Formula; Symmetry; System; Method; Remark; Result
amorphous Ga-Zn mixed oxide with a molar Ga-to-Zn ratio of 2:1; -; Ga atom (bonded to 4 O at 1.83 to 1.86 Å), sample 8, generated by quenching, no defect introduced; r²SCAN with semicore states; "such values missed their lab check; a learned potential made the glass"; ⁷¹Ga QCC (C_Q) 11.3 MHz
InAl3P4; P-43m; La on Al's site, an ordered alloy, in the growth that favours it most, with chemical potentials relative to the elements of -3.45 eV for La and -1.32 eV for Al; r²SCAN with HSE06 band edges; "not converged with the cell's size; not checked against measurements"; "formation energy (charge +1, Fermi level at VBM) 2.15 eV; formation energy (charge 0, Fermi level at VBM) 2.37 eV; formation energy (E_F = E_g/2) 2.37 eV"
zinc-blende ZnS; -; Cl–vacancy complex (Cl_{S}–V_{Zn}), most stable geometry for each charge state; DD-r²SCAN; not checked against measurements; principal value of the isotropic elastic dipole tensor, P, for q = -1 and E_F = E_VBM (positive = expansive) -2.5 eV
amorphous In-Ga mixed oxide with a molar In-to-Ga ratio of 1:5; -; "Ga atom (bonded to 4 O; 3.62 Å from the defect) at an O vacancy holding one H (charge -1; as H on metal; the missing O was bonded to 4 Ga; nearest metals Ga at 1.4 Å, Ga at 1.8 Å, Ga at 2.3 Å, Ga at 2.5 Å and Ga at 3.3 Å)"; DFT (r2SCAN); "not checked against measurements; a learned potential made the glass; it may ionize in a larger cell; metals trap two of the electrons, and in HSE06 such forms are almost never as stable as charge +1; without the cell's charged background, about 0.2 eV higher per unit of positive charge; with the core hole its sign may differ"; "Ga 1s BE shift (initial state only) vs. mean Ga BE of the defect-free film 0.07 eV; initial-state ΔBE(Ga 1s) vs. the same atom without the defect -0.32 eV"
α-Al2O3; R-3c; interstitial Ni, charge -1, spin 1/2, about C1 symmetry, nucleus: O with 4 Al at 1.79 to 2.15 Å, 2.72 Å from the atom with the most spin; DD-PBE0 on HSE06 geometries; this charge is never the stable one; "isotropic hyperfine parameter a for ¹⁷O -87.5 MHz; ¹⁷O anisotropic HFCC A_aniso (A∥ = A_iso + 2A_aniso) -3.96 MHz; ¹⁷O nuclear quadrupole coupling e²Qq/h 1.56 MHz; atomic spin population (Voronoi partitioning) 0.034 electrons"
Ag monomer at an A step (square microfacet) on Zr(0001); -; -; RPBE; the slab's magnetism may be an artefact; energy at the lower step edge relative to the terrace -0.288 eV
low-cristobalite SiO₂(101) (single-silanol coverage: 4.9 nm⁻²); -; "band of the Si-O stretch of OH bonded to Si (the lower in wavenumber of 2 such; one mode per cell) at the reacting site after the step O-Ru(EtCp)* + N2H4 → O-Ru(NHNH2)* + EtCpH (earlier: Ru(EtCp)(dmpd) binds at O-H and loses dmpd as Hdmpd; dmpd = 2,4-dimethylpentadienyl), slab model with a cell area of 1.6 nm²"; rev-vdW-DF2; the product may have lower forms; average length of the stretching bonds 1.642 angstrom
wurtzite GaN; P63mc; As on N's site next to F on N's site, charge +1, spin 1/2, about C1 symmetry, nucleus: Ga with 3 N at 1.92 to 1.94 Å, 2.9 Å from the atom with the most spin; hybrid DFT (HSE06); "this charge is never the stable one; the isotropic part lacks core polarization"; "gallium-69 contact hyperfine constant 335 MHz; ⁶⁹Ga anisotropic hyperfine parameter b (A∥ = a + 2b) 41.0 MHz"
F-43m BP containing 6.7×10²⁰ cm⁻³ of Cd_B defects (1.56% of B sites); -; periodic neutral impurities, r2SCAN lattice of the undoped host, spin-orbit coupling neglected; HSE06 on r²SCAN geometries; "not checked against measurements; its carriers are neither clearly free nor bound; the valence band edge is ill-defined"; "valence band edge shift due to doping (lowest split component) -0.345 eV; share of the valence-band-edge spectral weight in the lowest split level 51 %; energy of the second-lowest VBM-derived level in the doped crystal relative to the undoped VBM 0.467 eV; VBM spectral weight (second split component from the bottom) 46 %"
vacant O site in amorphous In–Ga–Zn oxide (In:Ga:Zn = 1:1:2); -; number of atoms: 162, sample index: 4; DFT (r2SCAN); "a learned potential made the glass; not checked against measurements"; mean energy over all O sites relative to the most stable form found, charge +2, each only locally relaxed 1.54 eV
amorphous In-Zn mixed oxide with a molar In-to-Zn ratio of 5:1; -; "O atom (neighbours In at 2.11 Å (which has 5 O), In at 2.12 Å (5 O), In at 2.23 Å (6 O), In at 2.27 Å (6 O); 3.8 Å from the defect) at an O vacancy (charge +2; the missing O was bonded to 3 In; nearest metals In at 1.9 Å, In at 2.1 Å, In at 3.0 Å, In at 3.6 Å and In at 3.7 Å)"; LAK on r²SCAN geometries; "such values missed their lab check; a learned potential made the glass; includes a lasting rearrangement of the glass"; "electric quadrupole coupling constant C_Q of the O-17 nucleus 3.84 MHz; η_Q 0.62"
gas-phase conversion of Ta(CH₃)₃Cl₂ to Ta(CH₃O)(CH₃)₂Cl₂ via protonolysis by CH₃OH with release of CH₄; -; -; PW6B95-D3(BJ)//ωB97X-D3(BJ); the same calculation in ωB97M-V missed its lab check on transition metals' reaction enthalpies; ΔH_r(T = 298 K) -179.7 kJ mol⁻¹
single Ti adatom on a free-standing 2H WS₂ monolayer with 2% in-plane biaxial compression; -; -; hybrid DFT (HSE06); "the same atoms are lower as another defect; not checked against measurements"; formation energy of the neutral defect relative to hcp Ti 2.90 eV
a bilayer of WSiGeN4 (N-Ge-N-W-N-Si-N from the bottom) on WSiGeN4 (N-Si-N-W-N-Ge-N from the bottom) midway between AbBcBbA BaAcAaB and AbBcBbA CbBaBbC stacking; -; sites lettered from the bottom, anions in capitals; r²SCAN+rVV10; not checked against measurements; "stacking energy relative to AbBcBbA BaAcAaB 34.57 meV per unit cell; distance from the top atomic plane of the lower layer to the bottom atomic plane of the upper layer 2.946 angstrom"
one adsorbed tantalum atom at a step with a triangular microfacet (B type) on the (111) surface of aluminum; -; -; DFT-PBEsol; "the adatom is metastable, as it's lower once it enters or rearranges the surface; the adatom is partly embedded, or the surface buckles under it"; energy at the lower step edge relative to the terrace -1.669 eV
reaction Mo(PhMe)2* → Mo(PhMe)* + PhMe* on Mo(110) precovered with 1.1 PhMe per nm²; -; periodic surface cell of 1.75 square nanometres; harmonic transition-state theory on optB88-vdW//rev-vdW-DF2; "the same calculation in rev-vdW-DF2 missed its lab check on clean surfaces' barriers; the barrier may be far too high, as the path may not begin at the reactant's lowest pose; the path may rise further; any barrier to entering the layer is left out; only an estimate, as no saddle converged; may be too fast, as any rise to the separated fragments isn't counted"; log₁₀ of the reaction probability per gas-surface collision at 300 °C, without blocking by the layer 0.0